| formula | space group | system | theory | result |
|---|---|---|---|---|
| rhombohedral Na₂ZrMoO₆ | #146 | - | PET-OMAD-S (machine-learned potential) | min. optical phonon freq. at Γ (imag. as negative) 89.31 cm^-1 |
| monoclinic HfCo₂PdSi₄ | #6 | (010)-plane biaxial strain: -2.25%, cell clamped out of plane | r2SCAN | electronic density of states near the Fermi level (within about 0.2 eV) 0.392 states/eV per atom; energy difference ΔE with respect to the unstrained lattice 18.95 meV per atom; average in-plane normal stress (+ tensile, − compressive) -10.39 GPa |